| formula | space group | functional | volume per atom [A^3/atom] |
|---|---|---|---|
| rhombohedral TiMoCSi | R3m | r2SCAN meta-GGA | 13.1 |